Simulation summary

formula & system & method & remark & result \\
\hline
InGaZnO4 in the amorphous phase & O atom (bonded to 1 In, 1 Ga and 1 Zn; 1.66 Å from the defect) at interstitial H (charge -1; as a hydroxyl; nearest metals Zn at 2.3 Å, Ga at 2.5 Å, Zn at 2.8 Å, Ga at 2.9 Å and Ga at 3.2 Å) & HSE06 on r2SCAN geometries & such values missed their lab check; a learned potential made the glass; it may ionize in a larger cell; metals trap two of the electrons, and in HSE06 such forms are almost never as stable as charge +1; includes a lasting rearrangement of the glass & ¹⁷O QCC (C_Q) 3.28 MHz \\
amorphous SiO2 with 4.1 OH per nm² & reaction O-H* + Ru(PhEt)(Et-chd) → O-Ru(PhEt)(Et-chd·H)* (Ru(PhEt)(Et-chd) = (1-ethyl-1,4-cyclohexadiene)(ethylbenzene)ruthenium) at a full inhibitor layer of acetic acid (bound by AcOH + OH* → C2H3O2* + H2O; 3.4 per nm²), less one molecule per cell,, 1.45 nm² cell & optB88-vdW//r2SCAN+rVV10 & not checked against measurements; a spectator ligand has slipped on or left its metal; an unconfirmed saddle; crowded by its periodic images; one patch of a glass that a learned potential made; the slab has a lower form & ΔE‡ (from the adsorbed state) 1.56 eV \\